D022 Al3Nb by r2SCAN -> incompressibility 137 GPa
wurtzite BP, ε_biax = +1.5% in the (10-10) plane, all other strains zero by r2SCAN -> E_strained − E_unstrained 7.271 meV/atom, ⟨σ∥⟩ (tension positive) 6.667 GPa
tetragonal CuHfSc [#129] by PBEsol (remark: doubtful) -> c-axis Drude plasma frequency 2.781 eV
orthorhombic AsB3PSb [#44] by OFR2 -> V/N 14 Å^3/atom
Al5Sb3Se3 [Pmm2] by PBEsol -> incompressibility 35 GPa
triclinic SSb2SeTe2 [#2] by HSE06 (remark: doubtful: the cells may differ in a second way, such as a distortion that only some of them made, so their differences needn't come from the stated change) -> E_mix (ref. SbTeSe and SbTeS, both C2/m) -9.394 meV/atom
tetragonal AgCa2In [#123] by PBEsol -> V/N 26 Å^3/atom
orthorhombic AlAs2Ga2N [#44] by PET-MAD-S 1.6 (machine-learned potential) -> incompressibility 93 GPa
KBiSSe [R3m] by PET-MAD-S 1.6 (machine-learned potential) -> formation energy from the elements -0.9 eV atom⁻¹
cubic Ba2Se6TiZr [#225] by BLYP (remark: without LO-TO splitting) -> highest optical phonon frequency at Γ 243 cm⁻¹
monoclinic ordered CdBr0.5Cl2.5 [#5] by PBEsol -> modulus of rigidity (Hill average) 1.35 GPa, polycrystalline Young's modulus (Hill) 3.33 GPa, highest phonon frequency at q = 0 for the cell used in the calculation 276.8 cm⁻¹, E_mix (ref. CdBr3 and CdCl3, both C2) -41.92 meV/atom, VRH Poisson's ratio 0.238, speed of sound (longitudinal, polycrystalline) 1.143 km s⁻¹
2H-Te2W [#194], [0001] axis strained uniaxially by +1.6% by rVV10 -> V/N 27 Å^3/atom
HfSb2 [P4/nmm], +2.25% shear strain between [110] and [001] by r2SCAN -> density of states within about 0.2 eV of the Fermi energy 0.341 states/eV per atom, E_strained − E_unstrained 0.969 meV/atom, shear stress σs 0.540 GPa
tetragonal ordered Mo0.5W0.5O3 [#85] by HSE06 -> a 5.193 angstrom, c lattice constant 8.168 angstrom, mass per unit volume 5.665 g/cc, nearest-neighbor distance averaged over all atoms 1.789 angstrom
rhombohedral GeNiO6Y2 [#148] by HSE06 -> formation energy from the elements -2.7 eV atom⁻¹
tetragonal Mo2TaW2 [#139] by PBEsol -> C33 478.3 GPa, C44 117.2 GPa, intraband plasma frequency ωp (isotropic average) 6.347 eV, bare in-plane plasma frequency ωp,ab 6.499 eV, c-axis Drude plasma frequency 6.031 eV, orientationally averaged ρλ figure of merit 11.01 10⁻¹⁶ Ω m²
CoAl2 [Fm-3m] by HISS -> V/N 14 Å^3/atom
tetragonal LaNNiSi [#129] by r2SCAN -> calculated Eg 0.0 eV
orthorhombic Mo2NiRu [#65] by MACE-MPA-0 (machine-learned potential) -> modulus of rigidity (Hill average) 92.41 GPa, polycrystalline Young's modulus (Hill) 246.9 GPa, energy relative to the P4/mmm phase 36.44 meV/atom, VRH Poisson's ratio 0.336, speed of sound (longitudinal, polycrystalline) 5.998 km s⁻¹, polycrystalline transverse sound velocity 2.981 km s⁻¹
rhombohedral GeSb2Te4 [#160], (0001) biaxial strain, ε = +2% by r2SCAN+rVV10 -> E_strained − E_unstrained 6.189 meV/atom, ⟨σ∥⟩ (tension positive) 1.530 GPa
rhombohedral As2PdPt2 [#166], with the lattice vectors of PdPt2Sb2 by r2SCAN -> nearest-neighbor distance averaged over all atoms 2.578 angstrom, mean As-site bond distance (CN = 6) 2.715 angstrom
W2IrPt [I4/mmm] by vdW-DF-cx -> formation energy from the elements -0.3 eV atom⁻¹
cubic Cr2MnTa [#216] by LDA -> V/N 12 Å^3/atom
tetragonal Ir6RuTi [#123] by HSE06 -> calculated Eg 0.0 eV